{"compound": "gaseous Fe(CO)3(OH2)⁺", "system": "quartet, cation of: aquatricarbonyliron", "method": "ωB97X-D3(BJ)", "remark": "a ground state's spin is unsure", "largest ∠C–Fe–O [deg]": 112}